{"compound": "wurtzite aluminium phosphide", "space_group": "P6_3mc", "system": "under biaxial strain of -1.2% in the (11-20) plane", "method": "r2SCAN meta-GGA", "electron effective mass [m₀]": 0.32}
{"compound": "Fe2AsCl", "system": "isolated sheet, uniaxial strain εxx = -0.8%, x ∥ shortest lattice vector", "method": "DFT (PBEsol)", "mean NN distance [Å]": 2.404, "thickness excluding van der Waals radii [Å]": 3.413, "minimum first-shell coordination distance d_min of Fe [Å]": 2.402, "largest Fe–ligand distance in the first coordination shell [Å]": 2.413, "in-plane strain perpendicular to the loading direction [%]": 0.949}
{"compound": "SnGeSb4Te8", "system": "sheet", "method": "HSE06@PBE", "computed min. direct gap [eV]": 0.673}
{"compound": "Y3Sc4InN8", "space_group": "Pm", "system": "under 1.5 GPa pressure", "method": "DFT (PBE)", "a [Å]": 5.763, "b-axis lattice constant [Å]": 3.315, "cell parameter along the c axis [Å]": 10.93, "mass density [g/cm³]": 5.437, "mean NN distance [Å]": 2.284, "minimum first-shell coordination distance d_min of Sc [Å]": 2.217}
{"compound": "SrCuSb", "space_group": "P63/mmc", "system": "+1% uniaxial strain along [0001]", "method": "r2SCAN meta-GGA", "atomic volume [Å^3/atom]": 26}
{"compound": "potassium aluminum tetrafluoride (KAlF4)", "space_group": "I-4m2", "method": "DFT (PBE)", "mass density [g/cm³]": 2.343, "mean NN distance [Å]": 1.892, "a [Å]": 7.315, "cell parameter along the c axis [Å]": 3.764, "mean Al-site bond distance (CN = 4) [Å]": 1.705}
{"compound": "HfPtS4", "space_group": "P2/m", "method": "PBE+D3(BJ)", "atomic volume [Å^3/atom]": 20}
{"compound": "CsPbFBr2", "space_group": "P4/mmm", "system": "-0.75% axial strain in the [110] direction", "method": "PBE0@PBE", "computed band gap [eV]": 3.0}
{"compound": "SnSi4C5", "space_group": "P3m1", "system": "under biaxial strain of +1.5% in the (11-20) plane", "method": "B3LYP", "computed band gap [eV]": 2.0}
{"compound": "Fe2Mn", "space_group": "I4/mmm", "system": "-4.5% axial strain in the [110] direction", "method": "PET-OMat-S (machine-learned potential)", "atomic volume [Å^3/atom]": 11}
{"compound": "Bi3SbSeTe5", "space_group": "Pm", "system": "-2.4% uniaxial strain along [100]", "method": "PBE+D3(BJ)", "largest Te–ligand distance in the first coordination shell [Å]": 3.296, "⟨ε⊥⟩ [%]": 0.812}
{"compound": "Ge3Hf3N8", "space_group": "R3", "method": "PET-OMAD-S (machine-learned potential)", "atomic volume [Å^3/atom]": 13}
{"compound": "Ga3Al3N4Sb2", "space_group": "P3m1", "method": "DFT-LDA", "atomic volume [Å^3/atom]": 15}
{"compound": "Be3HgO4", "space_group": "I-42m", "method": "r2SCAN+rVV10", "remark": "doubtful", "directional harmonic mean hole mass ⟨1/mh*⟩⁻¹ [m₀]": 1.883}
{"compound": "Ag5FeSi2O8", "space_group": "C2", "method": "PBE+U", "a [Å]": 7.674, "b-axis lattice constant [Å]": 8.436, "cell parameter along the c axis [Å]": 7.072, "conventional-cell β [°]": 92.80}
{"compound": "RbLaTi2S6", "space_group": "P4/mmm", "method": "SCAN", "density of electronic states g(E) within roughly 0.2 eV on either side of the Fermi level [states/eV per atom]": 0.127}